Simulation summary

When Y4MgAgAl2 (R-3m, no. 166) is calculated with DFT-r2SCAN, the mean interband ε2 from 800 to 2500 nm is 27.
We ran DFT-HSE06 on Rb2AuCdO (P21/m, no. 11) and found that its computed band gap with spin-orbit coupling is 0.00 eV.
When Pd2ZrSe3 (P21/m) is calculated with r²SCAN+rVV10, the interband ε2 (0.5 eV) is 33, the interband ε2 (0.75 eV) is 17, the interband ε2 (1 eV) is 9.9, the interband ε2 (1.25 eV) is 7.1, the interband ε2 (1.5 eV) is 5.3 and the interband ε2 (2 eV) is 5.1.
We ran r²SCAN+rVV10 on C5H3Br2Cl2HgN (P21/c) and found that its mean Bader basin volume (Hg) is 23.3 Å³, its mean Bader basin volume (C) is 9.6 Å³, its mean Bader basin volume (N) is 14.6 Å³, its mean Bader basin volume (H) is 6.0 Å³, its mean Bader basin volume (Br) is 36.7 Å³ and its mean Bader basin volume (Cl) is 30.1 Å³.
When MgHfRh2 (P4/mmm) is calculated with DFT-r2SCAN, the mean Bader charge (Mg) is 1.58 e, the mean Bader charge (Hf) is 1.67 e and the mean Bader charge (Rh) is -1.62 e.
When Ba3CaCuSi6O17 (Ama2) is calculated with r²SCAN+U, the other spins edge below the valence band top is 0.49 eV and the other spins edge above the conduction band bottom is 1.90 eV.
We ran DFT-r2SCAN on Ni2PtCu (I4/mmm, no. 139) and found that its reflectance (450 nm) is 62 %, its reflectance (550 nm) is 66 %, its reflectance (633 nm) is 69 % and its reflectance (650 nm) is 70 %.
When Ti5GaSn3 (P63/mcm) is calculated with DFT-r2SCAN, the states at the Fermi level per eV per atom of its element (Ti 3d) is 1.05, the states at the Fermi level per eV per atom of its element (Ga 4s) is 0.007, the states at the Fermi level per eV per atom of its element (Ga 4p) is 0.25, the states at the Fermi level per eV per atom of its element (Sn 5s) is 0.007 and the states at the Fermi level per eV per atom of its element (Sn 5p) is 0.099.
We ran DFT-HSE06 on K2CeYS4 (P2/m, no. 10) and found that its computed band gap is 2.85 eV.
We ran DFT-r2SCAN on Ag2Ga4Al3 (C2/m) and found that its states at the Fermi level is 0.30 per eV per atom.
We ran DFT-r2SCAN on Na3NpV2S6 (C2/m) and found that its formation energy is -1.55 eV/atom.
When MgZr5Ru6 (Immm) is calculated with DFT-r2SCAN, the interband ε2 (0.5 eV) is 28, the interband ε2 (0.75 eV) is 22, the interband ε2 (1 eV) is 17, the interband ε2 (1.25 eV) is 18, the interband ε2 (1.5 eV) is 28 and the interband ε2 (2 eV) is 20.
When SrCo3(PO4)3 (Imma, no. 74) is calculated with r²SCAN+U, the formation energy is -2.32 eV/atom.
When RbSb2Se4 (P-1, no. 2) is calculated with r²SCAN+rVV10, the mean Bader basin volume (Rb) is 28.3 Å³, the mean Bader basin volume (Sb) is 24.6 Å³ and the mean Bader basin volume (Se) is 32.9 Å³.
When TaNbW2 (F-43m, no. 216) is calculated with DFT-r2SCAN, the mean Bader basin volume (Ta) is 15.5 Å³, the mean Bader basin volume (Nb) is 14.5 Å³ and the mean Bader basin volume (W) is 18.5 Å³.
When Ti12InSn3 (Pmmm, no. 47) is calculated with DFT-r2SCAN, the mean Bader charge (Ti) is 0.59 e, the mean Bader charge (In) is -1.67 e and the mean Bader charge (Sn) is -1.81 e.
When SrRh2P2 (P3221, no. 154) is calculated with DFT-r2SCAN, the computed least direct gap is 0.40 eV.
We ran DFT-r2SCAN on Ti2RhAl3 (P63/mmc, no. 194) and found that its field gradient Vzz (Ti) is 0.15 ×10²¹ V/m², its field gradient's asymmetry (Ti) is 0.00, its quadrupole coupling size (Ti) is 0.912 MHz, its highest NQR line (Ti) is 0.195 MHz, its field gradient Vzz (Rh) is 1.72 ×10²¹ V/m² and its field gradient's asymmetry (Rh) is 0.00.
We ran r²SCAN+rVV10 on AsTe5 (Cmmm) and found that its width of hyperbolic range is 0.00 eV and its mean interband ε2 from 800 to 2500 nm is 89.
We ran DFT-r2SCAN on La2YScO6 (P21/c, no. 14) and found that its elastic constant (C46) is 5.4 GPa.
We ran DFT-r2SCAN on Sc7Rh3 (P63mc, no. 186) and found that its electrons per atom (filled shells, Sc 3d) is 1.8, its band centre from the Fermi level (filled shells, Sc 3d) is -1.82 eV, its electrons per atom (filled shells, Rh 4d) is 8.5 and its band centre from the Fermi level (filled shells, Rh 4d) is -3.01 eV.
When MnRu4Al5 (P4/mmm, no. 123) is calculated with DFT-r2SCAN, the mean Bader charge (Mn) is -0.27 e, the mean Bader charge (Ru) is -2.28 e and the mean Bader charge (Al) is 1.88 e.
We ran r²SCAN+rVV10 on Tl2TcCl6 (P-3m1, no. 164) and found that its electron mass (in the ab plane) is 2.2 m_e.
When La2Pt4CuZn3 (P-4m2, no. 115) is calculated with DFT-r2SCAN, the plasma frequency is 3.93 eV, the rms Fermi velocity is 5.22 ×10⁵ m/s, the resistivity times mean free path is 17.8 ×10⁻¹⁶ Ω m², the lowest plasma frequency is 3.33 eV, the highest plasma frequency is 4.19 eV and the resistivity times mean free path along best axis is 15.8 ×10⁻¹⁶ Ω m².
When Na3Sr2PaO6 (C2/m) is calculated with DFT-r2SCAN, the distance to the next valence band is 0.00 eV.
When CsCr3V2Se8 (C2/m, no. 12) is calculated with r²SCAN shifted to the HSE06 gap, the refractive index at long wavelengths is 3.62, the electronic permittivity is 13.1, the refractive index at 589 nm is 3.33, the birefringence at long wavelengths is 0.217, the birefringence at 589 nm is 0.664 and the onset of direct absorption at 1 per μm is 0.46 eV.
We ran DFT-r2SCAN on Pd8Zn2In (C2/m, no. 12) and found that its mean Bader charge (Pd) is -0.24 e, its mean Bader charge (Zn) is 0.54 e and its mean Bader charge (In) is 0.84 e.
We ran DFT-r2SCAN on La2Au4Ga3Sb (P-4m2) and found that its field gradient Vzz (La) is 4.91 ×10²¹ V/m², its field gradient's asymmetry (La) is 0.77, its quadrupole coupling size (La) is 24.4 MHz, its highest NQR line (La) is 4.91 MHz, its field gradient Vzz (Sb) is -10.7 ×10²¹ V/m² and its field gradient's asymmetry (Sb) is 0.00.
We ran DFT-r2SCAN on BaMgIr (P4/nmm, no. 129) and found that its mean interband ε2 from 800 to 2500 nm is 13.
When C9H6FeO8 (P-1, no. 2) is calculated with r²SCAN+rVV10, the energy above hull is 334 meV/atom, the cohesive energy is 5.18 eV/atom and the density is 1.83 g/cm³.
We ran r²SCAN+rVV10 on C6H22B10Ge2 (P2/c, no. 13) and found that its electron density of states mass is 3.6 m_e, its effective density of conduction states at 300 K is 1.7e+20 per cm³, its distance to the next conduction band is 0.00 eV, its hole mass is 5.3 m_e, its hole density of states mass is 4.7 m_e and its effective density of valence states at 300 K is 2.5e+20 per cm³.
When CsZn2PuBr8 (R-3, no. 148) is calculated with r²SCAN+U, the site moments (Pu) is 4.82 μB.